Computed values

Q: What does HSE06+D3(BJ) give for C4H12AgN2O6 (C2/c)?
A: The density of states within about 0.4 eV of the Fermi energy is 0.108 states/eV per atom.

Q: What does r2SCAN give for Sr2MnNbO6 (Fm-3m) (initial space group I4/mmm) (remark: doubtful: the cell's symmetry or starting geometry may have kept it from a lower structure)?
A: The energy relative to the Fm-3m phase is 0.00 meV per atom.

Task: estimate the r2SCAN result for TiCoPtAl (Pmma) (under uniaxial strain of +1.5% in the [010] direction, other dimensions fixed).
Answer: density of states within about 0.2 eV of the Fermi energy 0.639 states/eV per atom, strain-induced change in total energy 2.261 meV per atom and σ_uniaxial (tensile > 0) 3.665 GPa

Task: estimate the optB88-vdW result for YSe5 (Cmcm).
Answer: calculated electronic band gap 0.00 eV

Task: estimate the MACE-MPA-0+D3(BJ) (machine-learned potential) result for Mg2Cu3SbO6 (R-3c).
Answer: stiffness matrix element C44 20.40 GPa, Poisson's ratio (Hill) 0.321, polycrystalline longitudinal sound velocity 5.566 km s⁻¹, polycrystalline shear wave velocity 2.856 km s⁻¹ and elastic Debye temperature θ_D 416.0 K

Task: estimate the PBEsol result for K2PdBr3Cl (Amm2).
Answer: electron effective mass m* 0.77 m_e

Task: estimate the evGW0@r²SCAN result for ScZn3AlO6 (R3m).
Answer: calculated lowest direct bandgap 4.469 eV

Task: estimate the PBEsol result for eta-AuSn4 (Ccce) (+4.5% [100]/[010] shear strain).
Answer: calculated electronic band gap 0.00 eV

Q: What does MACE-MPA-0 (machine-learned potential) give for CoNiAu2Sn8 (Cmmm)?
A: The energy relative to the I4/mmm ordering is 0.930 meV per atom.

Task: estimate the HSE06+D3(BJ) result for MoW3SSe7 (P3m1).
Answer: calculated lowest direct bandgap 1.504 eV

Task: estimate the PET-OMAD-S (machine-learned potential) result for ζ′-Au5Sn (+3% [0001]/[1-100] shear strain).
Answer: strain-induced change in total energy 0.687 meV per atom and σ_shear 0.553 GPa

Q: What does HSE12 give for NbCu3Al (Cmcm) (under uniaxial strain of +1.5% in the [001] direction, other dimensions fixed)?
A: The density of states within about 0.2 eV of the Fermi energy is 0.315 states/eV per atom.

Q: What does HSE06 give for NaCuMnSe2 (Cm) (+1.6% (001) biaxial strain, out-of-plane dimension fixed)?
A: The net spin moment is 0.00 μB per atom.

Q: What does r²SCAN+rVV10 give for ScHSSe (Cmc21)?
A: The electron effective mass m* is 1.15 m_e.

Task: estimate the r²SCAN+rVV10 result for Pt2VS6 (C2/m).
Answer: density of states within about 0.2 eV of the Fermi energy 0.471 states/eV per atom, spin polarization around the Fermi energy 86.34 % and maximum atom-resolved spin moment 1.282 μB

Task: estimate the rVV10 result for C4H9NO4Se (Pc).
Answer: hole conductivity effective mass (directional harmonic mean) 2.251 m_e